First-principles data

Crystal; Space group; Case; Functional; Remark; Result
In2Co; -; slab model of the (101) surface, about 8 Å thick, with Fe for the outermost Co; r2SCAN; doubtful: the cells may be in different spin or electronic states, so their differences needn't come from the stated change; N(E) within ~0.2 eV of E_F 0.581 states/eV per atom
RhIn2; Fm-3m; (111) surface, 7.2 Å film; HSE06; -; N(E) within ~0.2 eV of E_F 0.579 states/eV per atom
Ag4Au(10-11) slab; R-3m, no. 166; 9.9 Å film; vdW-DF-C09; -; N(E) within ~0.2 eV of E_F 0.254 states/eV per atom
GaMg(0 0 1) slab; Cmcm, no. 63; 10.3 Å film; PBEsol; doubtful; N(E) within ~0.2 eV of E_F 0.458 states/eV per atom
Sr2TaO4; I4/mmm; (100) surface, 8.0 Å film; PBEsol; -; N(E) within ~0.2 eV of E_F 0.378 states/eV per atom
NiFe; -; (110) film, about 9 Å thick ({100} on the underlying cubic axes), with Co for the outermost Fe; vdW-DF-cx; -; "N(E) within ~0.2 eV of E_F 1.028 states/eV per atom; near-E_F spin polarization -73.45 %; maximum local spin moment 2.580 μ_B"
Rh5V; -; slab model of the (010) surface, about 11 Å thick, with Pd for the outermost Rh; LDA; -; N(E) within ~0.2 eV of E_F 1.023 states/eV per atom
In3Pt2; -; slab model of the (0001) surface, about 11 Å thick, with Zn for the outermost In; WC; -; N(E) within ~0.2 eV of E_F 0.406 states/eV per atom
SnNbHfS6; P312, no. 149; 2D slab, 1 layer; WC; -; N(E) within ~0.2 eV of E_F 0.252 states/eV per atom
Y5InTe4; -; (001) film, about 9 Å thick (on the ordered crystal's own axes), with Tl for the outermost In; HSE06; -; N(E) within ~0.2 eV of E_F 0.319 states/eV per atom
CrLi2NaO4(1 0 0) slab; I-42m, no. 121; 7.5 Å film; WC; -; "N(E) within ~0.2 eV of E_F 0.401 states/eV per atom; near-E_F spin polarization 100 %; maximum local spin moment 1.283 μ_B"
RhPtLaGe2; -; slab model of the (100) surface, about 8 Å thick (on the ordered crystal's own axes), with Ru for the outermost Pt; r2SCAN; -; N(E) within ~0.2 eV of E_F 0.481 states/eV per atom
D022 Pt3V(1 0 0) slab; -; 5.8 Å film; vdW-DF-cx; -; "N(E) within ~0.2 eV of E_F 1.111 states/eV per atom; near-E_F spin polarization 40.39 %; maximum local spin moment 1.765 μ_B"
RuPtAl4; R-3m; -; r²SCAN-L; -; N(E) within ~0.2 eV of E_F 0.475 states/eV per atom
SnVZrSe6; Cm, no. 8; 2D slab, 1 layer; rVV10; -; "N(E) within ~0.2 eV of E_F 0.486 states/eV per atom; maximum local spin moment 1.171 μ_B"
InAu5; P2/m, no. 10; -; HSE06; -; N(E) within ~0.2 eV of E_F 0.252 states/eV per atom
VMoN2; P-6m2; -; PBEsol; -; "N(E) within ~0.2 eV of E_F 0.456 states/eV per atom; mean Fermi velocity ⟨v_F⟩ 4.425 10⁵ m/s"
Ti3MoC3; Cmcm; (001) surface, 6.4 Å film; LDA; -; N(E) within ~0.2 eV of E_F 0.405 states/eV per atom
GaPdSc; -; slab model of the (001) surface, about 8 Å thick, with Al for the outermost Ga; HSE06; -; N(E) within ~0.2 eV of E_F 0.533 states/eV per atom
BaFeRhP2; I-4m2; (100) surface, 3.8 Å film; PBEsol; -; "N(E) within ~0.2 eV of E_F 0.736 states/eV per atom; maximum local spin moment 1.722 μ_B"
AgBa4Ge(0 0 1) slab; C2/c, no. 15; 12.3 Å film; HISS; -; N(E) within ~0.2 eV of E_F 0.835 states/eV per atom
SrRh2Bi2; P21/m; (010) surface, 9.5 Å film; TM; -; N(E) within ~0.2 eV of E_F 0.727 states/eV per atom
WV2TiN2; Imm2, no. 44; -; LDA; -; N(E) within ~0.2 eV of E_F 0.810 states/eV per atom
Cr5Mo4(1 1 0) slab; I4/mmm, no. 139; 18.9 Å film; LDA; -; N(E) within ~0.2 eV of E_F 0.894 states/eV per atom
hafnium mononitride; -; slab model of the (11-20) surface, about 8 Å thick; PBEsol; -; N(E) within ~0.2 eV of E_F 0.331 states/eV per atom
WRh8; -; (110) film, about 11 Å thick ({100} on the underlying cubic axes); HSE06; -; N(E) within ~0.2 eV of E_F 0.849 states/eV per atom
CuPdSc(1 0 0) slab; Cmcm, no. 63; 8.5 Å film; HSE06; -; N(E) within ~0.2 eV of E_F 0.510 states/eV per atom
PdHf2P2; P6_3/mmc, no. 194; -; r²SCAN+SOC; -; N(E) within ~0.2 eV of E_F 0.162 states/eV per atom
CuNi2Hf(1 0 0) slab; I4/mmm, no. 139; 7.5 Å film; mBEEF; -; N(E) within ~0.2 eV of E_F 0.823 states/eV per atom
BaGa2Al4; Cmmm; (100) surface, 9.0 Å film; r2SCAN; doubtful; N(E) within ~0.2 eV of E_F 0.385 states/eV per atom
Sn3Cu2; -; slab model of the (0001) surface, about 13 Å thick, with Al for the outermost Sn; MVS; doubtful; N(E) within ~0.2 eV of E_F 0.438 states/eV per atom
Ti2Rh; I4/mmm; (110) surface, 8.6 Å film; HISS; -; N(E) within ~0.2 eV of E_F 0.777 states/eV per atom